Calculated properties

According to rev-vdW-DF2, AbC AcB-stacked antiparallel bilayer PtSe2 (under +4% biaxial strain, stacking listed bottom to top, anions in uppercase) (remark: not checked against measurements; sensitive to the choice of valence shells) has a vertical distance between the nearest atomic planes of adjacent layers of 2.677 Å.

At the r2SCAN+rVV10 level, bilayer 3R-WSe2 with stacking sequence AbA-BcB from bottom to top (8 GPa out-of-plane compression, bottom-to-top site notation, anions capitalized) (remark: not checked against measurements) shows a vertical distance between the nearest atomic planes of adjacent layers of 2.736 Å, a dipole potential step (upper vacuum relative to lower vacuum) of -128.6 mV, an in-plane rigid-layer mode frequency of 27.7 cm^-1, an out-of-plane rigid-layer mode frequency of 50.1 cm^-1, a splitting between the two highest valence bands at K of 158 meV and a change in average atomic-site electrostatic potential from the bottom layer to the top layer of -125.3 mV.

At the optB86b-vdW level, AbC AcB-stacked antiparallel bilayer ZrSe2 (sites labeled bottom to top, uppercase for anions and lowercase for cations) (remark: not checked against measurements; sensitive to the choice of valence shells) shows a vertical distance between the nearest atomic planes of adjacent layers of 3.072 Å.

At the LDA level, an antiparallel bilayer of H-MoTe2 in AbA BaB stacking (sites labeled bottom to top, uppercase for anions and lowercase for cations) (remark: not checked against measurements) shows a vertical distance between the nearest atomic planes of adjacent layers of 3.280 Å, an in-plane rigid-layer mode frequency of 20.7 cm^-1 and an out-of-plane rigid-layer mode frequency of 28.4 cm^-1.

At the rev-vdW-DF2 level, a bilayer of α-In2Se3-type Ga2Se3 (fourfold side down) in AbBcA BcCaB stacking (sites labeled bottom to top, uppercase for anions and lowercase for cations) (remark: not checked against measurements; rough, as the gap is nearly or fully closed; sensitive to the choice of valence shells) shows a vertical distance between the nearest atomic planes of adjacent layers of 3.110 Å.

According to r2SCAN+rVV10, parallel-stacked bilayer MoSi2N4 (AbBcBbA BcCaCcB) (sites labeled bottom to top, uppercase for anions and lowercase for cations) has a vertical distance between the nearest atomic planes of adjacent layers of 2.996 Å, an in-plane rigid-layer mode frequency of 18.4 cm^-1 and an out-of-plane rigid-layer mode frequency of 33.7 cm^-1.

At the LDA level, bilayer α-In2Se3 with AbBcA BaCcB stacking (tetrahedral sides facing away from each other) (under +2% biaxial strain, stacking listed bottom to top, anions in uppercase) (remark: not checked against measurements) shows a vertical distance between the nearest atomic planes of adjacent layers of 2.734 Å, a dipole potential step (upper vacuum relative to lower vacuum) of 43.0 mV, an in-plane rigid-layer mode frequency of 14.7 cm^-1, an out-of-plane rigid-layer mode frequency of 24.2 cm^-1 and a change in average atomic-site electrostatic potential from the bottom layer to the top layer of 44.0 mV.

According to rev-vdW-DF2, a parallel two-layer stack with ZrSe2 (AbC) below and HfSe2 (AbC) above (bottom-up stacking notation, uppercase anions, strained into a commensurate 1×1 cell) (remark: not checked against measurements; sensitive to the choice of valence shells) has a vertical distance between the nearest atomic planes of adjacent layers of 2.990 Å.

According to optB86b-vdW, a parallel bilayer of WS2 in AbA BcB stacking (at -1% biaxial strain, sites lettered from the bottom, anions in capitals) (remark: not checked against measurements; sensitive to the choice of valence shells) has a vertical distance between the nearest atomic planes of adjacent layers of 3.084 Å.

At the LDA level, an antiparallel bilayer of GaSe-type AlS on H-MoTe2 in AbA BaaB stacking (bottom-up stacking notation, uppercase anions, strained into a commensurate 1×1 cell) (remark: not checked against measurements) shows a vertical distance between the nearest atomic planes of adjacent layers of 3.239 Å, a dipole potential step (upper vacuum relative to lower vacuum) of 29.6 mV, an in-plane rigid-layer mode frequency of 20.1 cm^-1 and an out-of-plane rigid-layer mode frequency of 34.5 cm^-1.

At the rev-vdW-DF2 level, a bilayer of PtSSe (S-Pt-Se from the bottom) on H-MoTe2 in AbA BcA stacking (bottom-up stacking notation, uppercase anions, strained into a commensurate 1×1 cell) (remark: not checked against measurements; sensitive to the choice of valence shells) shows a vertical distance between the nearest atomic planes of adjacent layers of 2.943 Å.

According to r2SCAN+rVV10, an AbbA BccB-stacked parallel InSe bilayer (4 GPa out-of-plane compression, bottom-to-top site notation, anions capitalized) (remark: not checked against measurements) has a vertical distance between the nearest atomic planes of adjacent layers of 2.656 Å, a dipole potential step (upper vacuum relative to lower vacuum) of -5.8 mV, an in-plane rigid-layer mode frequency of 23.0 cm^-1, an out-of-plane rigid-layer mode frequency of 40.7 cm^-1, a change in average atomic-site electrostatic potential from the bottom layer to the top layer of -5.5 mV and an interlayer charge transfer (electrons moved from the lower to the upper layer) of 0.83 ×10¹² cm⁻².

According to optB86b-vdW, an AbbA BccB-stacked parallel GaSe bilayer (sites labeled bottom to top, uppercase for anions and lowercase for cations) (remark: not checked against measurements; sensitive to the choice of valence shells) has a vertical distance between the nearest atomic planes of adjacent layers of 3.210 Å.

According to optB86b-vdW, a bilayer of WSSe (S-W-Se from the bottom) on MoSSe (Se-Mo-S from the bottom) in AbA BaB stacking (bottom-up stacking notation, uppercase anions, strained into a commensurate 1×1 cell) (remark: not checked against measurements; sensitive to the choice of valence shells) has a vertical distance between the nearest atomic planes of adjacent layers of 3.052 Å.

At the rev-vdW-DF2 level, single-layer ZrS2 capped with an oppositely oriented PtSe2 monolayer in the AbC AcB arrangement (bottom-up stacking notation, uppercase anions, strained into a commensurate 1×1 cell) (remark: not checked against measurements; sensitive to the choice of valence shells) shows a vertical distance between the nearest atomic planes of adjacent layers of 2.986 Å.

According to r2SCAN+rVV10, a parallel two-layer stack with ZrS2 (AbC) below and SnS2 (AbC) above (bottom-up stacking notation, uppercase anions, strained into a commensurate 1×1 cell) (remark: not checked against measurements) has a vertical distance between the nearest atomic planes of adjacent layers of 3.012 Å, a dipole potential step (upper vacuum relative to lower vacuum) of -9.3 mV, an in-plane rigid-layer mode frequency of 19.6 cm^-1, an out-of-plane rigid-layer mode frequency of 36.0 cm^-1 and an interlayer charge transfer (electrons moved from the lower to the upper layer) of 0.66 ×10¹² cm⁻².

According to optB86b-vdW, bilayer 3R-MoS2 with stacking sequence AbA-BcB from bottom to top (under +2% biaxial strain, stacking listed bottom to top, anions in uppercase) (remark: not checked against measurements; sensitive to the choice of valence shells) has a vertical distance between the nearest atomic planes of adjacent layers of 3.006 Å.

At the rev-vdW-DF2 level, an antiparallel bilayer of SnS2 in AbC AcB stacking (sites lettered from the bottom, anions in capitals) (remark: not checked against measurements; sensitive to the choice of valence shells) shows a vertical distance between the nearest atomic planes of adjacent layers of 2.937 Å.

At the rev-vdW-DF2 level, a parallel two-layer stack with ZrS2 (AbC) below and HfS2 (AbC) above (bottom-up stacking notation, uppercase anions, strained into a commensurate 1×1 cell) (remark: not checked against measurements; sensitive to the choice of valence shells) shows a vertical distance between the nearest atomic planes of adjacent layers of 2.926 Å.

At the LDA level, an antiparallel bilayer of H-WTe2 on H-MoTe2 in AbA BaB stacking (sites lettered from the bottom, anions in capitals, strained to a common lattice) (remark: not checked against measurements) shows a vertical distance between the nearest atomic planes of adjacent layers of 3.283 Å, a dipole potential step (upper vacuum relative to lower vacuum) of 48.2 mV, an in-plane rigid-layer mode frequency of 19.8 cm^-1 and an out-of-plane rigid-layer mode frequency of 26.9 cm^-1.

According to r2SCAN+rVV10, bilayer 3R-MoSe2 with stacking sequence AbA-BcB from bottom to top (2 GPa out-of-plane compression, bottom-to-top site notation, anions capitalized) (remark: not checked against measurements) has a vertical distance between the nearest atomic planes of adjacent layers of 3.034 Å, a dipole potential step (upper vacuum relative to lower vacuum) of -74.0 mV, an in-plane rigid-layer mode frequency of 21.8 cm^-1, an out-of-plane rigid-layer mode frequency of 38.7 cm^-1, a splitting between the two highest valence bands at K of 82 meV and a change in average atomic-site electrostatic potential from the bottom layer to the top layer of -70.7 mV.

At the LDA level, a bilayer of α-In2Se3-type In2S3 (fourfold side down) in AbBcA BcCaB stacking (sites labeled bottom to top, uppercase for anions and lowercase for cations) (remark: not checked against measurements; rough, as the gap is nearly or fully closed; a layer's own planes slip at some shifts, so it may keep its form only by symmetry) shows a vertical distance between the nearest atomic planes of adjacent layers of 2.734 Å, a dipole potential step (upper vacuum relative to lower vacuum) of -2722.1 mV, an in-plane rigid-layer mode frequency of 17.4 cm^-1 and an out-of-plane rigid-layer mode frequency of 25.3 cm^-1.

According to rev-vdW-DF2, AbC AcB-stacked antiparallel bilayer SnSe2 (under +4% biaxial strain, stacking listed bottom to top, anions in uppercase) (remark: not checked against measurements; sensitive to the choice of valence shells) has a vertical distance between the nearest atomic planes of adjacent layers of 2.675 Å.

At the r2SCAN+rVV10 level, PtSe2 on GaSe (antiparallel heterobilayer, AbbA BaC stacking) (bottom-up stacking notation, uppercase anions, strained into a commensurate 1×1 cell) (remark: not checked against measurements) shows a vertical distance between the nearest atomic planes of adjacent layers of 3.234 Å, a dipole potential step (upper vacuum relative to lower vacuum) of -113.2 mV, an in-plane rigid-layer mode frequency of 12.9 cm^-1, an out-of-plane rigid-layer mode frequency of 25.1 cm^-1 and an interlayer charge transfer (electrons moved from the lower to the upper layer) of 3.27 ×10¹² cm⁻².